Simulation summary

When a sheet of HfZrSe2Te2 [Pm] (1 layer) is calculated with rev-vdW-DF2 (remark: doubtful: it includes the strain energy of another functional's geometry), the enthalpy of formation is -1.02 eV atom⁻¹.
We ran DFT (PBE) on tetragonal K₂NaScF₆ [P4/mmm, no. 123] and found that its enthalpy of formation is -3.26 eV atom⁻¹.
When GaAlNP [R3m] is calculated with DFT (PBE), the enthalpy of formation is -0.38 eV atom⁻¹.
When Li2GeS3 [Cc] is calculated with DFT (PBEsol) (remark: doubtful: it includes the strain energy of another functional's geometry), the enthalpy of formation is -0.92 eV atom⁻¹.
We ran PBE+D3(BJ) on monoclinic Mg₃CdH₂F₆ [C2/m, no. 12] (remark: doubtful: it includes the strain energy of another functional's geometry) and found that its enthalpy of formation is -2.36 eV atom⁻¹.
When Sn2SiGeO8 [Immm] is calculated with DFT (PBEsol), the enthalpy of formation is -1.91 eV atom⁻¹.
We ran r2SCAN+D3(BJ) on orthorhombic AlGaPAs [I2₁2₁2₁, no. 24] (remark: doubtful: it includes the strain energy of another functional's geometry) and found that its enthalpy of formation is -0.56 eV atom⁻¹.
We ran PET-OMat-S (machine-learned potential) on rhombohedral SnSi [R3m, no. 160] and found that its enthalpy of formation is 0.22 eV atom⁻¹.
We ran DFT-LDA on a sheet of SnPtS2Se2 [P2/m] (1 layer) (remark: doubtful: it includes the strain energy of another functional's geometry) and found that its enthalpy of formation is -0.41 eV atom⁻¹.
When cubic FePbGeTaO₆ [F4̄3m, no. 216] is calculated with DFT (PBE), the enthalpy of formation is -1.54 eV atom⁻¹.
When monoclinic Ti₃ZrS₈ [P2/m, no. 10] is calculated with PBE+rVV10L (remark: doubtful: it includes the strain energy of another functional's geometry), the enthalpy of formation is -1.41 eV atom⁻¹.
When trigonal Nb₂Se₃Te [P3m1, no. 156] is calculated with rev-vdW-DF2 (remark: doubtful: it includes the strain energy of another functional's geometry), the enthalpy of formation is -0.73 eV atom⁻¹.